{"formula": "hexagonal BN", "case": "vacancy–Si defect pair (V_B–Si_B), at the measured lattice, charge -1, spin 1/2, about C1 symmetry, nucleus: N with 2 B at 1.42 to 1.58 Å and 1 Si at 1.64 Å, part of the defect, 2.81 Å from the atom with the most spin", "xc": "HSE06", "a_iso(¹⁴N) [MHz]": -0.60, "¹⁴N anisotropic hyperfine constant b (A∥ = a + 2b) [MHz]": 0.49, "e²Qq/h (¹⁴N) [MHz]": -2.48, "nuclear quadrupole coupling asymmetry η": 0.40, "Voronoi atomic spin population ρ [electrons]": 0.004, "atomic p spin population ρp (PAW sphere) [electrons]": 0.003}
{"formula": "wurtzite GaN", "sg": "P6₃mc", "case": "Be–P defect pair (Beᵢ–P_N), charge +1, spin 1/2, about Cs symmetry, nucleus: N with 4 Ga at 1.93 to 1.95 Å, 2.89 Å from the atom with the most spin", "xc": "DD-PBE0 on HSE06 geometries", "remark": "this charge is never the stable one", "a_iso(¹⁴N) [MHz]": 47.1, "¹⁴N anisotropic hyperfine constant b (A∥ = a + 2b) [MHz]": 2.95, "e²Qq/h (¹⁴N) [MHz]": -0.19, "Voronoi atomic spin population ρ [electrons]": 0.072}